Simulation summary

Crystal & Space group & System & Functional & Remark & Result \\
\hline
palladium ditelluride & - & (10$\bar{1}$0)-oriented slab, roughly 11 angstroms thick & DFT-r2SCAN & doubtful & DOS near E$_{F}$ (about ±0.2 eV) 0.290 states/eV per atom \\
Co$_{2}$ZnSn & #123 & - & RPBE & - & DOS near E$_{F}$ (about ±0.2 eV) 0.584 states/eV per atom; average Fermi velocity 3.032 10⁵ m/s; spin polarization ratio near the Fermi energy 19.62 %; max. atomic spin moment m$_{s}$ 0.274 Bohr magnetons \\
TiSSe & #156 & - & vdW-DF2 & - & DOS near E$_{F}$ (about ±0.2 eV) 0.224 states/eV per atom; average Fermi velocity 3.388 10⁵ m/s \\
bcc iron & #229 & (111) face, 5.6 Å thick & optB88-vdW & - & DOS near E$_{F}$ (about ±0.2 eV) 1.517 states/eV per atom; spin polarization ratio near the Fermi energy 4.59 %; max. atomic spin moment m$_{s}$ 2.820 Bohr magnetons \\
TaNbC & - & (11$\bar{2}$0)-oriented slab, roughly 9 angstroms thick & DFT-r2SCAN & - & DOS near E$_{F}$ (about ±0.2 eV) 0.529 states/eV per atom \\
ordered Zr$_{0.5}$Ti$_{0.5}$Si$_{2}$ & #38 & (010) face, 7.2 Å thick & rVV10 & - & DOS near E$_{F}$ (about ±0.2 eV) 0.676 states/eV per atom \\
3R-NbS2 & R3m & sheet, 2 layers & PBE+D3(BJ) & - & DOS near E$_{F}$ (about ±0.2 eV) 0.849 states/eV per atom \\
Ti$_{2}$WSi$_{6}$ & - & (100)-oriented slab, ~8 Å slab cut parallel to {001} of the tetragonal parent structure, with Ge occupying the outermost Si sites & DFT-r2SCAN & - & DOS near E$_{F}$ (about ±0.2 eV) 0.493 states/eV per atom \\
Mg$_{2}$Cu$_{2}$SnSb & #31 & (100) face, 6.5 Å thick & DFT-r2SCAN & - & DOS near E$_{F}$ (about ±0.2 eV) 0.477 states/eV per atom \\
D019 Ni$_{3}$Sn & - & (0001) face, 6.4 Å thick & optB88-vdW & doubtful & DOS near E$_{F}$ (about ±0.2 eV) 1.121 states/eV per atom \\
CoPtAl$_{2}$ & #4 & - & DFT-PBEsol & - & DOS near E$_{F}$ (about ±0.2 eV) 0.670 states/eV per atom; spin polarization ratio near the Fermi energy -17.39 %; max. atomic spin moment m$_{s}$ 0.526 Bohr magnetons \\
NiAs-type CrTe & P63/mmc & (10-10) surface, 14.3 Å film & DFT-PBE & - & DOS near E$_{F}$ (about ±0.2 eV) 0.478 states/eV per atom; spin polarization ratio near the Fermi energy 55.36 %; max. atomic spin moment m$_{s}$ 3.725 Bohr magnetons \\
zirconium nitride & - & (10$\bar{1}$0)-oriented slab, roughly 8 angstroms thick & DFT-PBE & - & DOS near E$_{F}$ (about ±0.2 eV) 0.379 states/eV per atom \\
TiSi2-type titanium digermanide & - & (100) face, 6.3 Å thick & DFT-PBE & - & DOS near E$_{F}$ (about ±0.2 eV) 0.910 states/eV per atom \\
NiFe & #187 & (11$\bar{2}$0) face, 6.2 Å thick & DFT-PBEsol & - & DOS near E$_{F}$ (about ±0.2 eV) 1.052 states/eV per atom; spin polarization ratio near the Fermi energy -68.51 %; max. atomic spin moment m$_{s}$ 2.956 Bohr magnetons \\
anti-CdI2-type dititanium oxide & - & - & optB86b-vdW & - & DOS near E$_{F}$ (about ±0.2 eV) 0.367 states/eV per atom; average Fermi velocity 3.777 10⁵ m/s \\